formula & system & theory & remark & energy change per unit area [meV Å⁻²] \\
\hline
heterostructure of monolayer WS2 on polar monolayer CuBiP2S6 & 2×2-on-1×1 interface, polar layer strained to the common lattice, its dipole toward WS2 relative to its dipole pointing away & HSE06-D3(BJ) on r2SCAN+rVV10 geometries & not checked against measurements; probably too large, from the D3 term & -3.46 \\
ML WSe2/ML Ga2Se3 vdW heterostructure (Ga2Se3 in the polar α-In2Se3 phase) & 2×2 on √3×√3 cells, rotated by 30°, the polar layer strained to fit, as the polar layer's dipole switches from away from WSe2 to toward it & HSE06-D3(BJ) on r2SCAN+rVV10 geometries & not checked against measurements & 1.42 \\